{"compound": "gamma-Nb4N3", "space_group": "I4/mmm", "system": "O-for-N substitution (ON) (site 1 of 2), 16.7% O substitution", "method": "LDA", "density of states within about 0.4 eV of the Fermi level [states/eV per atom]": 0.375}
{"compound": "ordered NiGe0.125Si0.875", "space_group": "Cm", "system": "Ag-for-Ni substitution (AgNi) (site 4 of 6), 6.25% Ag substitution", "method": "r2SCAN", "density of states within about 0.4 eV of the Fermi level [states/eV per atom]": 0.290}
{"compound": "B1 HfN", "system": "C-for-N substitution (CN), sublattice concentration 1/16", "method": "RPBE", "density of states within about 0.4 eV of the Fermi level [states/eV per atom]": 0.288}
{"compound": "ordered VS1.5Se0.5", "space_group": "P3m1", "system": "Br-for-S substitution (Br_S) (site 3 of 3), sublattice concentration 1/12", "method": "LDA", "density of states within about 0.4 eV of the Fermi level [states/eV per atom]": 0.606, "spin polarisation near the Fermi level [%]": -4.97, "net spin moment of the cell [μB]": 2.844, "largest spin moment on one atom [μB]": 0.720}
{"compound": "WMoGe2Si2", "space_group": "Amm2", "system": "Hf substituting for W, 25% Hf", "method": "optB88-vdW", "density of states within about 0.4 eV of the Fermi level [states/eV per atom]": 0.258}
{"compound": "Fe2CoPt2MnNi2", "space_group": "C2/m", "method": "RPBE", "density of states within about 0.4 eV of the Fermi level [states/eV per atom]": 0.833, "spin polarisation near the Fermi level [%]": -41.06, "largest spin moment on one atom [μB]": 3.266}
{"compound": "ordered W0.375Mo0.625N", "space_group": "Pm", "system": "neutral W-on-Mo antisite defect (WMo) (site 2 of 5), supercell size: 32 atoms", "method": "r2SCAN", "density of states within about 0.4 eV of the Fermi level [states/eV per atom]": 0.368}
{"compound": "NiSi", "space_group": "Pmmn", "system": "Cu substituting for Ni, 1 in 16", "method": "PBEsol", "density of states within about 0.4 eV of the Fermi level [states/eV per atom]": 0.311}
{"compound": "ZrTi2SnTe8", "space_group": "P2/m", "system": "neutral Ti-on-Te antisite (next to 2 Ti and 1 Zr), 24-atom cell", "method": "r2SCAN+rVV10", "density of states within about 0.4 eV of the Fermi level [states/eV per atom]": 0.505}
{"compound": "PtNiSi2", "space_group": "Pm", "system": "Ge-for-Si substitution (GeSi) (next to 2 Ni, 4 Pt and 5 Si), 8.33% Ge substitution", "method": "r2SCAN+SOC", "density of states within about 0.4 eV of the Fermi level [states/eV per atom]": 0.262}
{"compound": "BaCuZnAs2", "space_group": "I-4m2", "system": "Ni-for-Zn substitution (NiZn), 20% Ni substitution", "method": "r2SCAN", "density of states within about 0.4 eV of the Fermi level [states/eV per atom]": 0.377}
{"compound": "alpha-Cr", "system": "neutral Cr vacancy (VCr), supercell size: 32 atoms", "method": "rev-vdW-DF2", "density of states within about 0.4 eV of the Fermi level [states/eV per atom]": 0.797}
{"compound": "SrInAl2As", "space_group": "P3m1", "system": "P-for-As substitution (PAs), sublattice concentration 1/6", "method": "optB86b-vdW", "density of states within about 0.4 eV of the Fermi level [states/eV per atom]": 0.382}
{"compound": "MgCo2", "space_group": "P63/mmc", "method": "PBEsol", "density of states within about 0.4 eV of the Fermi level [states/eV per atom]": 1.133, "spin polarisation near the Fermi level [%]": -48.50, "largest spin moment on one atom [μB]": 1.322}
{"compound": "NbSe2", "system": "sheet, under -0.75% of biaxial strain in its plane", "method": "PBE", "remark": "doubtful", "density of states within about 0.4 eV of the Fermi level [states/eV per atom]": 0.737}
{"compound": "Pt2Al3", "space_group": "P-3m1", "method": "LAK", "density of states within about 0.4 eV of the Fermi level [states/eV per atom]": 0.170}
{"compound": "Hf2CSn MAX phase", "system": "O-for-C substitution (OC), sublattice concentration 1/8", "method": "r2SCAN", "density of states within about 0.4 eV of the Fermi level [states/eV per atom]": 0.337}
{"compound": "Ir2AgCu2Al5", "space_group": "Cm", "method": "PBE", "density of states within about 0.4 eV of the Fermi level [states/eV per atom]": 0.355}
{"compound": "TiCoGe", "space_group": "P-62m", "method": "PBE", "density of states within about 0.4 eV of the Fermi level [states/eV per atom]": 0.798, "spin polarisation near the Fermi level [%]": 5.01, "largest spin moment on one atom [μB]": 0.271}
{"compound": "MgMnMo2N4", "space_group": "P-3m1", "method": "LDA", "density of states within about 0.4 eV of the Fermi level [states/eV per atom]": 0.303, "spin polarisation near the Fermi level [%]": 6.82, "largest spin moment on one atom [μB]": 1.583}
{"compound": "TiTaSi4", "space_group": "F222", "system": "Mo substituting for Ti, 1 in 6", "method": "revPBE", "density of states within about 0.4 eV of the Fermi level [states/eV per atom]": 0.323}
{"compound": "Ga3Al3N5P", "space_group": "P3m1", "method": "r2SCAN", "density of states within about 0.4 eV of the Fermi level [states/eV per atom]": 0.035}
{"compound": "YAlSi", "space_group": "Cmcm", "system": "neutral Al-on-Y antisite defect (AlY), supercell size: 36 atoms", "method": "LDA", "density of states within about 0.4 eV of the Fermi level [states/eV per atom]": 0.350}
{"compound": "WVS4", "space_group": "P-6m2", "system": "Bi-for-vanadium substitution (Bi_V), sublattice concentration 1/4", "method": "PBE+D3(BJ)", "remark": "doubtful: the average over energy may be far from the value at the Fermi level itself, and can even change the other way", "density of states within about 0.4 eV of the Fermi level [states/eV per atom]": 0.346}
{"compound": "PtTe", "space_group": "R-3m", "system": "Sb-for-Te substitution (SbTe), 7.14% Sb substitution", "method": "PBE", "density of states within about 0.4 eV of the Fermi level [states/eV per atom]": 0.457}
{"compound": "A15 Zr3Sn", "method": "PBEsol", "density of states within about 0.4 eV of the Fermi level [states/eV per atom]": 1.281}
{"compound": "HfWTi2O8", "space_group": "Cmm2", "system": "In-for-Ti substitution (InTi) (site 2 of 2), sublattice concentration 1/4", "method": "PBEsol", "remark": "doubtful", "density of states within about 0.4 eV of the Fermi level [states/eV per atom]": 0.367, "spin polarisation near the Fermi level [%]": 12.06, "largest spin moment on one atom [μB]": 0.128}
{"compound": "PbSiGe2", "space_group": "R3m", "system": "P-for-Ge substitution (PGe) (next to 1 Pb and 3 Si), sublattice concentration 1/14", "method": "PBEsol", "density of states within about 0.4 eV of the Fermi level [states/eV per atom]": 0.250}
{"compound": "TiMoAl10", "space_group": "R-3", "method": "PBE", "density of states within about 0.4 eV of the Fermi level [states/eV per atom]": 0.397}
{"compound": "W2MoPtTe8", "space_group": "Pm", "method": "PBE+D3(BJ)", "density of states within about 0.4 eV of the Fermi level [states/eV per atom]": 0.487}
{"compound": "Fe5PtNi4", "space_group": "P4/mmm", "method": "BLYP", "density of states within about 0.4 eV of the Fermi level [states/eV per atom]": 0.740, "spin polarisation near the Fermi level [%]": -47.96, "largest spin moment on one atom [μB]": 2.670}
{"compound": "Sc2PBr2Cl", "space_group": "Pmmm", "method": "PBE+rVV10L", "density of states within about 0.4 eV of the Fermi level [states/eV per atom]": 0.326}